Computed values

When Rb2Sn(IO3)6 (space group R-3, #148) is calculated with r²SCAN, the n-type DOS effective mass is 1.1 m₀, the N_c at 300 K is 2.9e+19 cm^-3, the energy distance from the lowest conduction band to the next is 0.26 eV, the m_h is 9.4 m₀, the valence-band density-of-states effective mass is 13 m₀ and the effective DOS N_v (T = 300 K) is 1.2e+21 cm^-3.
We ran r2SCAN+U on NaYCo2F8 (space group Cmmm, #65) and found that its n-type DOS effective mass is 32 m₀, its N_c at 300 K is 4.5e+21 cm^-3, its energy separation to the next conduction band of the same spin is 0.12 eV, its valence-band density-of-states effective mass is 22 m₀, its effective DOS N_v (T = 300 K) is 2.7e+21 cm^-3 and its spacing between the uppermost valence band and the next one of like spin is 0.16 eV.
When Tl4Pm3BiS8 (space group R-3m, #166) is calculated with r2SCAN+rVV10, the n-type DOS effective mass is 0.76 m₀, the N_c at 300 K is 1.6e+19 cm^-3, the energy distance from the lowest conduction band to the next is 0.00 eV, the m_h is 0.38 m₀, the valence-band density-of-states effective mass is 0.39 m₀ and the effective DOS N_v (T = 300 K) is 6.1e+18 cm^-3.
When K2PtCl6-type Tl2ZrCl6 is calculated with r2SCAN+rVV10, the n-type DOS effective mass is 4.8 m₀, the N_c at 300 K is 2.6e+20 cm^-3, the energy distance from the lowest conduction band to the next is 0.00 eV, the m_h is 1.6 m₀, the valence-band density-of-states effective mass is 8.6 m₀ and the effective DOS N_v (T = 300 K) is 6.4e+20 cm^-3.